compound & space group & case & functional & electron work function [eV] \\
\hline
CoNiCu2 & P-6m2 & (11-20) surface, 4.9 Å film & HISS & 4.28 \\
La2IrGe & - & (100) film, about 11 Å thick (on the ordered crystal's own axes), with Y for the outermost La & hybrid DFT (HSE06) & 3.40 \\